crystal	space group	case	method	result
zinc-blende BeS	F-43m	-0.5% biaxial strain in the (111) plane	WC	mean atomic volume 14.2 A^3/atom
Ti3VCN3	R3m	-	WC	mean density of states in a window of roughly ±0.2 eV centred on E_F 0.413 states/eV per atom